Calculated properties

Crystal	System	Method	Remark	Activation energy relative to the separately adsorbed reactants [eV]
the reaction Rh(acac)(cod)* + O* → Rh(cyclo[CH2CH2CHCHCH2CHCHCH])(acac)* + OH* on Rh(211) precovered with 7.9 O per nm²	1.78 nm² cell, acac: acetylacetonate, cod: 1,5-cyclooctadiene	optB88-vdW//rev-vdW-DF2	the same calculation in rev-vdW-DF2 missed its lab check on clean surfaces' barriers; the surface itself rearranges; the layer rearranges into a higher form than its reference, and a lower one may exist	1.92